Simulation summary

Formula	Space group	Case	Method	WF [eV]
Zr₂IrZn(010) slab	#11	film 4.3 angstroms in thickness	SG4	3.93